Crystal, Space group, Case, Functional, Remark, Result, experiment
NbTi3 intermetallic, "I4/mmm, No. 139", -, LDA, -, formation energy per atom 0.08 eV per atom, -
zinc tin silicide Zn5SnSi, "P4/mmm, No. 123", -, LDA, -, formation energy per atom 0.18 eV per atom, -
SiO2, "C222_1, No. 20", strained +2.4% in shear between [100] and [010], PBEsol, -, calculated band gap 5.59 eV, unstrained SiO2 (phase not stated): band gap 9.0 eV (300 K)
Ca2Ag2SeTeF2, "P4mm, No. 99", -, SevenNet-0 (machine-learned potential), -, average volume per atom 20.1 Å³/atom, -
ZrCoAs, F-43m, -, r2SCAN, -, electron effective mass m* 2.23 m₀, -
ordered BeSe0.4Te0.6, "I-4m2, No. 119", -, PET-OMAD-S (machine-learned potential), -, softest optical mode frequency at q = 0 (negative if unstable) 67.95 cm^-1, -
MnCo3Ni intermetallic, "Cm, No. 8", -, MACE-MPA-0 (machine-learned potential), -, formation energy per atom 0.02 eV per atom, -
KLi2PS4, "I-42m, No. 121", at the lattice parameters of KLi2AsS4, SevenNet-0 (machine-learned potential), without LO-TO splitting, highest-frequency Γ mode without LO–TO splitting 441 cm^-1, -
InSn2 intermetallic, "Pnnm, No. 58", at the lattice parameters of AuSn2, PBEsol, -, mean NN distance 2.714 Å; mean In-site bond distance (CN = 6) 2.760 Å, -
Ga3AlN3As, "Pm, No. 6", +1.2% (001) biaxial strain, PBEsol, -, calculated band gap 0.00 eV, -
Rh2CuAl, P4/mmm, -, PBEsol, -, resistivity ρ at 300 K 14.5 μΩ-cm, -
Hg3NI3, Pm, -, HSE06, -, average volume per atom 32.0 Å³/atom, -
potassium sodium tantalum oxide KNaTa2O6, "Fm-3m, No. 225", "biaxially strained by -4.5% in the (001) plane, cell otherwise fixed", HSE06, -, calculated band gap 3.82 eV, -
ordered AlP0.8Sb0.2, "R3m, No. 160", -0.5% (0001) biaxial strain, PBEsol, -, softest optical mode frequency at q = 0 (negative if unstable) 46.54 cm^-1; mean κ_lat (T = 300 K) 22.83 W/m·K; lattice thermal conductivity κ_⊥ (normal to c) at 300 K 30.44 W/m·K; directionally averaged lattice thermal conductivity at 300 K without isotope scattering 22.95 W/m·K, -
ScZrRuCo intermetallic, "F-43m, No. 216", at the lattice parameters of ScZrRuIr, r2SCAN, -, mean NN distance 2.804 Å; mean Co-site bond distance (CN = 8) 2.804 Å, -
CsRbH4N2, "Pm, No. 6", -, r2SCAN, -, electron effective mass m* 0.41 m₀, -
FeCo2Ga3 intermetallic, "P4/mmm, No. 123", -, PET-OMat-S (machine-learned potential), without LO-TO splitting, highest-frequency Γ mode without LO–TO splitting 263 cm^-1, -
TiAg2Au intermetallic, "Fmmm, No. 69", -, WC, -, calculated band gap 0.00 eV, -
PtSSe, "R-3m, No. 166", strained +5.4% in shear between [1-100] and [0001], rVV10, without LO-TO splitting, highest-frequency Γ mode without LO–TO splitting 310 cm^-1, -
strontium calcium tin sulfide Sr3Ca3SnS8, "R-3m, No. 166", "ε_[11-20] = +1.5%, uniaxial", HSE06, -, calculated minimum direct energy gap 2.073 eV, -
ZrTiNbN3, P3m1, -, HSE06, -, "second-order elastic constant C33 481.9 GPa; second-order elastic constant C44 212.5 GPa; Hill-averaged Poisson ratio 0.265; speed of sound (longitudinal, polycrystalline) 8.584 km s⁻¹; shear sound speed (polycrystalline) 4.857 km s⁻¹; Debye temperature derived from elastic moduli 733.2 K", -
PdIn2, P4/mmm, -, LAK, -, DOS near E_F (about ±0.2 eV) 0.371 states/eV per atom; mean Fermi velocity ⟨v_F⟩ 10.13 10⁵ m/s, -
In3AlP3Sb, "R3m, No. 160", -, MN15-L, -, hole conductivity effective mass (directional harmonic mean) 0.227 m₀, -
ScRhCu2 intermetallic, "I4/mmm, No. 139", -, PBEsol, without LO-TO splitting, highest-frequency Γ mode without LO–TO splitting 261 cm^-1, -